DFT-PBEsol predicts that HfTi<sub>3</sub>Si<sub>4</sub> (space group Pm, no. 6) (Pm order with 30% unlike pairs) (remark: doubtful: it includes the strain energy of another functional's geometry) has a formation energy of -0.85 eV/atom.